Calculated properties

LAK on r2SCAN geometries predicts that the nearest metal to an H on metal at an O vacancy holding two H (charge 0) in glassy Ga2O3 (remark: such values missed their lab check; a learned potential made the glass) has a size of the quadrupole coupling C_Q of ⁷¹Ga (mean over 16 sites where that is Ga) of 21.8 MHz, a size of the quadrupole coupling C_Q of ⁷¹Ga (lowest of 16 sites where that is Ga) of 4.7 MHz, a size of the quadrupole coupling C_Q of ⁷¹Ga (highest of 16 sites where that is Ga) of 40.6 MHz, a scatter (1σ) of the size of the quadrupole coupling C_Q of ⁷¹Ga (over 16 sites where that is Ga) of 10.4 MHz, a size of the quadrupole coupling C_Q of ⁷¹Ga (mean over the 7 sites where it's bonded to 3 O and 1 H) of 22.0 MHz and a size of the quadrupole coupling C_Q of ⁷¹Ga (mean over the 7 sites where it's bonded to 4 O and 1 H) of 23.8 MHz. HSE06 gives an N vacancy near the pseudomorphic Al0.5Ga0.5N/GaN(0001) interface (distance 4.1 Å into the Al0.5Ga0.5N from interface 2, N-face GaN(000-1) against Al0.5Ga0.5N, site coordinated by 2 Al + 2 Ga) (remark: one site in one model; this method missed its lab check) an isotropic Ga-69 hyperfine coupling of the atom with the most spin (charge state 0) of 1916.2 MHz. HSE06 gives a nearest-neighbor Hf_Al–Hf_Al pair in w-AlN (lowest-energy configuration for each charge state) (remark: the spin is unsure; not checked against measurements) a transition level above the valence band top at a hydrostatic volume change of -1.5% (+1/0) of 4.395 eV, a transition level above the valence band top at a hydrostatic volume change of +1.5% (+1/0) of 4.375 eV, a transition level above the valence band top at +2% biaxial strain in the (001) plane (+1/0) of 4.081 eV, a transition level above the valence band top at -1% strain under uniaxial stress along [100] in the most favourable orientation (+1/0) of 4.418 eV and a transition level above the valence band top at +1% strain under uniaxial stress along [100] in the most favourable orientation (+1/0) of 4.310 eV. r2SCAN molecular dynamics predicts that one impact of a neutral 25 eV Ar atom on bare MgO(100) (incident along the normal, on a line that passes 1.09 Å from O at the top and 1.11 Å from Mg at the top, slab at 0 K, depths below the host's highest atom, negative above it) (remark: one trajectory, not a mean) has a distance from the projectile to its nearest atom (at 38.1 fs) of 2.05 Å, a distance from the projectile to its nearest atom (at 79 fs) of 2.41 Å, a distance from the projectile to its nearest atom (at 129.9 fs) of 2.24 Å, a distance from the projectile to its nearest atom (at 154.5 fs) of 2.84 Å, a distance from the projectile to its nearest atom (at 165.7 fs) of 3.33 Å and a distance from the projectile to its nearest atom (at 188.1 fs) of 4.41 Å. PBEsol ΔSCF on r2SCAN+rVV10 geometries gives a Cl atom (bonded to Mo; Cl-Mo 2.25 Å; one of 2 alike) of intact adsorbed MoOCl4 on hydrogen-passivated Si(100)-2×1 surface with a single H on every dimer atom (surface coverage 0.85 nm⁻²) (remark: not checked against measurements; partly dissociated, with a bond stretched by over 18%; at best metastable, as a reacted form is lower; a bond of the surface opens; less sure, as electrons probably drifted into a level that the hole pulls down) a core-level Cl 2p3/2 binding-energy shift (relative to Cl bonded to Mo in gaseous MoOCl4) of -2.32 eV. TASK on r2SCAN+rVV10 geometries gives MoTe2 (2H polytype, P63/mmc) containing 5.4×10²⁰ W atoms per cm³ on 4.17% of its Mo lattice sites (layered bulk, neutral dopants in a periodic supercell, undoped r2SCAN+rVV10 lattice parameters, without SOC) (remark: not checked against measurements) an energy of the conduction valley at K relative to the band edge (undoped host) of 0.027 eV, a change on doping in the energy of the conduction valley at K relative to the band edge of 0.002 eV, a depth of the valence valley at K below the valence band edge (undoped host) of 0.038 eV and a change on doping in the depth of the valence valley at K below the valence band edge of -0.006 eV. HSE06 on r2SCAN geometries predicts that an In atom (bonded to 6 O at 2.06 to 2.33 Å) (the higher in coupling of 2 such) in amorphous In-Zn oxide (In:Zn = 2:1) (defect-free, quenched sample 6) (remark: such values missed their lab check, which had only other elements; a learned potential made the glass; the sign means little, as η is near 1) has a quadrupole coupling C_Q of ¹¹⁵In of -178 MHz. rev-vdW-DF2 predicts that an adlayer of iPr-dad on Ni/Si-terminated NiSi(010) (axes b < a < c) (1.73 nm² cell, iPr-dad: 1,4-diisopropyl-1,4-diazabutadiene) has a work function (1.2 per nm²) of 3.65 eV, a mean Bader charge per adsorbate (1.2 per nm²) of -1.89 e, a work function (1.7 per nm²) of 3.43 eV, a mean Bader charge per adsorbate (1.7 per nm²) of -2.01 e, a work function (2.3 per nm²) of 3.35 eV and a mean Bader charge per adsorbate (2.3 per nm²) of -1.70 e. PBEsol gives the band of the symmetric C-H stretch of CH3 bonded to three Ru (3 modes per cell) at the reacting site after the step AlMe2* → AlMe* + Me* (earlier: AlMe3 monomer dissociates at its bond to Me) on adsorbate-free Ru(0001) (1.0 nm² surface cell) (remark: not checked against measurements; one Me had left the Al atom beforehand, which the equation doesn't show; the product may have lower forms) an infrared intensity (per cell, field normal to the surface) of 0.8 km/mol. one-shot HSE06 on r2SCAN+rVV10 orbitals and geometries predicts that a free-standing (110) film of 6 cation layers cut from rutile (P42/mnm) GeO2 (2×1 cell, bare, doped with 1 Si for Ge per 36 Å² cell, dopants in the second cation layer) (remark: not checked against measurements) has a solution energy (taking up α-cristobalite and giving off rutile GeO2) of 0.796 eV per Si. PBEsol on r2SCAN+rVV10 geometries gives a wurtzite Al0.67Sc0.33N(0001) capacitor with short-circuited Mo(110) electrodes (8 cation planes thick, ordered alloy with zigzag chains of the rarer cation, at -1% biaxial strain, bcc Mo strained to fit the film, abrupt single-domain model) (remark: the same calculation in HSE06 missed its lab check; the electrode is strained by up to 5.3%) an electron barrier (interface that the polarization points away from) of 0.79 eV, an electron barrier (interface that the polarization points toward) of 0.70 eV, a hole barrier (interface that the polarization points away from) of 2.04 eV and a hole barrier (interface that the polarization points toward) of 2.13 eV. HSE06 predicts that V_Ga near the interface of HfO2 with the (0001) face of GaN (6.1 Å inside GaN from its Ga-polar (0001) interface with HfO2 (interface 1), bonded to 4 N) (remark: one site in one model; the defect moves or rebonds away from this site; this method missed its lab check) has a transition level above valence band of GaN (+3/0) of 1.09 eV, a transition level below conduction band of GaN (+3/0) of 2.12 eV, a transition level above valence band of amorphous HfO2 (+3/0) of 2.21 eV and a transition level below conduction band of amorphous HfO2 (+3/0) of 3.34 eV. LAK on r2SCAN geometries gives a Ga atom (bonded to 4 O; 2.92 Å from the defect) at interstitial H (charge -1; as a hydroxyl; nearest metals Zn at 2.2 Å, Zn at 2.5 Å, Ga at 2.5 Å, Ga at 2.7 Å and Ga at 2.7 Å) in amorphous Ga-Zn oxide (Ga:Zn = 2:1) (remark: such values missed their lab check; a learned potential made the glass; the structure isn't a minimum in HSE06; metals trap two of the electrons; includes a lasting rearrangement of the glass) a quadrupole coupling C_Q of ⁷¹Ga of 4.8 MHz. r2SCAN on r2SCAN+rVV10 geometries gives the adsorbed product of the step SiCl3* → SiCl2* + Cl* (earlier: Si2Cl6 dissociates at its bond to SiCl3; SiCl3 = trichlorosilyl) on bare (-111) surface of monoclinic ZrO2 (surface coverage 0.75 nm⁻²) (remark: the product may have lower forms) a shift of the vacuum level by the adsorbate (relative to the adsorbate-free surface) of 0.95 eV. optB88-vdW//rev-vdW-DF2 predicts that the decomposition of surface-bound Si3H8 to surface-bound SiH3SiHSiH3 and H on Si-terminated IrSi(011) (b < a < c) bearing an Cl precoverage of 8.9 per nm² (supercell area of 1.57 nm²) (remark: the same calculation in rev-vdW-DF2 missed its lab check on clean surfaces' barriers; any barrier to entering the layer is left out) has an energy of the transition state relative to the gas-phase reactant of 0.22 eV. PBEsol gives the band of the O-H stretch of hydrogen-bonded OH bonded to Si (the lower in wavenumber of 2 such; one mode per cell) at the reacting site before the step O-H* + Si(nPr)(OMe)3 → O-Si(OMe)3* + C3H8 on a-SiO2 (4.1 OH/nm²) (1.5 nm² surface cell) (remark: one small patch, and a learned potential made the glass) a mean length of the stretching bonds of 1.000 Å. ωB97M-V//ωB97X-D3(BJ) predicts that the gas-phase ligand exchange Si(OCH3)4 + Zn(C2H5)2 → Si(CH2CH3)(OCH3)3 + Zn(C2H5)(CH3O) (remark: not checked against measurements) has an activation enthalpy at 298 K (from separated reactants, singlet path) of 67.5 kJ/mol. RPBE on rescaled rev-vdW-DF2 geometries gives Ni-substituted ScSi(010) (Sc-terminated, one Sc → Ni, site depth 2.6 Å) (axes labelled so that c < a < b, relaxed Ni sits off its lattice site) (remark: the same calculation in rev-vdW-DF2 missed its lab check on pure metals) a substitution energy (Ni taken from ferromagnetic solid Ni, Sc returned to solid Sc) of 2.08 eV and a segregation energy (from the like site 4.8 Å deep, negative if this site is favored) of -0.05 eV. ωB97M(2) with measured sublimation enthalpies predicts that the reaction Co(tmeda)Cl2(g) + 2 HCOOH(g) → Co(s) + CH3N(CH3)CHCHN(CH3)CH3(g) + 2 CO2(g) + 2 H2(g) + 2 HCl(g) (tmeda: tetramethylethylenediamine) (remark: the same calculation in ωB97M-V missed its lab check) has a reaction enthalpy at 298 K of 2.32 eV. r2SCAN+rVV10 gives Au_4 cluster on the clean InP(110) surface (adsorbed without reacting with the surface) (remark: this method missed its lab check; rests on an intact structure that is metastable against reacting with the surface; the flat form isn't level) an energy of the heaped or upright form less the flat-lying form of 0.74 eV. r2SCAN gives polar orthorhombic (Pca21) Hf0.5Zr0.5O2 with La on 3.12% of the cation sites and H on 1.56% of the anion sites (stress-free, one quasi-random Zr16Hf15LaO63H cell) a mean static permittivity (at fixed strain) of 23.9, a static permittivity along the long axis a (at fixed strain) of 20.7, a static permittivity along b (at fixed strain) of 25.9 and a static permittivity along the polar axis c (at fixed strain) of 25.3. r2SCAN gives Mo3Si (Pm-3n) (Cr3Si prototype, [100] tensile loading, all other stresses zero) (remark: past the first instability in r2SCAN) a strain energy (at 35% tensile strain) of 936.0 meV/atom and a strain energy (at 37.5% tensile strain) of 1016.0 meV/atom. binary-encounter-Bethe (BEB) theory on G0W0 levels//ωB97X-D3(BJ) predicts that gaseous ZnMe(GeH3) (name: (germyl)(methyl)zinc) (remark: not checked against measurements) has an electron energy at the peak of the ionization cross section of 67 eV. HISS gives a N_O center in C-type Sc2O3 (total magnetic moment 1 μB for q = 0 and 0 μB for q = -1) (remark: such values missed their lab check) a vertical emission energy if radiative (electron capture at charge 0) of 2.44 eV, a vertical photoionization energy (electron release from charge -1) of 4.96 eV, a vertical emission energy if radiative (hole capture at charge -1) of 1.69 eV and a vertical photoionization energy (hole release from charge 0) of 4.21 eV. r2SCAN+rVV10 on r2SCAN geometries gives Ni interstitial in a-Zr2Al2O7 (0 charge state, average over supercells) (remark: not checked against measurements; a learned potential made the glass; charge or spin leaves the guest in some cells; an electronic state is unsure) a barrier to migrate 10 Å from its lowest site of 1.87 eV. ωB97X-D3(BJ) gives the transition state of the gas-phase oxidative addition RhCp + HF → RhHCpF (singlet path) a magnitude of the imaginary frequency of 952 cm-1 and a total Hirshfeld charge on the first reactant's atoms of 0.21 e. PBEsol on HSE06 geometries gives a nearest-neighbor B_Ga–In_Ga pair in hexagonal GaN (charge +1, spin 1/2, about C1 symmetry, nucleus: Ga with 4 N at 1.93 to 1.95 Å, 1.93 Å from the atom with the most spin, the lower in isotropic coupling's size of 2 such) (remark: the isotropic part lacks core polarization) an isotropic ⁶⁹Ga hyperfine coupling a of -77.4 MHz and an axial ⁶⁹Ga hyperfine coupling b (A∥ = a + 2b) of -1.48 MHz. ωB97M-V//ωB97X-D3(BJ) predicts that the gas-phase dissociative ionization e⁻ + S(OEt)2 → S(OEt) + OEt⁺ (rearranged) + 2 e⁻ (remark: not checked against measurements) has a thermochemical threshold energy at 0 K of 8.96 eV. ωB97X-D3(BJ) predicts that the gas-phase oxidative addition of CH3CH2I to the Ir amidinate Ir(Me-amd)(CO)2 to give Ir(Me-amd)(C2H5)I(CO)2 (Me-amd: N,N'-dimethylacetamidinate) (remark: the path may end in a higher isomer of the product) has a Hirshfeld charge on the Ir in the product of 0.24 e. a mean-field microkinetic model on r2SCAN+rVV10//rev-vdW-DF2 (worse than guessing on published processes) predicts that thermal ALD of Ni on Ni(111) from Ni(CO)4, then N2O (doses: 10 Pa for 2 s then 100 Pa for 10 s, with 5 s purges) (remark: this model missed its lab check; the model has no sink for the precursor's carbon, so any that stays limits growth; unlimited, CVD-like growth from an endless supply of gas) has a net Ni growth per cycle (100 °C) of 4.1 atoms/nm². PW6B95-D3(BJ)//ωB97X-D3(BJ) predicts that the reactant complex of the gas-phase reaction Hf(MeCp)2(CH3)2 + Si(OH)(CH3)(OSiH3)2 → Hf(OSi(CH3)(OSiH3)2)(MeCp)(CH3)2 + MeCpH (singlet; second reactant: a molecular model of a silanol beside a methyl; surface modeled: a low-k organosilicate; MeCpH: 1-methylcyclopentadiene) (remark: not checked against measurements) has an enthalpy at 298 K relative to the separated reactants of -33.7 kJ/mol. harmonic transition-state theory on optB88-vdW//rev-vdW-DF2 predicts that the dissociation of adsorbed HfHF into adsorbed HfF and H on the Hf/N-terminated HfN(100) surface (remark: the same calculation in rev-vdW-DF2 missed its lab check on barriers) has a log10 of the forward rate constant in s⁻¹ (200 °C) of -0.6, a log10 of the forward rate constant in s⁻¹ (300 °C) of 1.9, a log10 of the forward rate constant in s⁻¹ (400 °C) of 3.6 and a log10 of the backward rate constant in s⁻¹ (300 °C, per site at unit coverages) of 8.6.